Calculated properties

1. dissociation of adsorbed RuOF4 into adsorbed RuF4 and O on CO-precovered Ru(0001) (7.9 CO per nm²), slab area 1.02 × 10⁻¹⁴ cm² per cell: rev-vdW-DF2 (remark: this method missed its lab check on clean surfaces' barriers) activation energy from the adsorbed reactant 0.17 eV, transition-state energy referenced to the vapour-phase reactant -3.73 eV, change in transition-state energy from the clean surface, with both energies relative to the gas 0.82 eV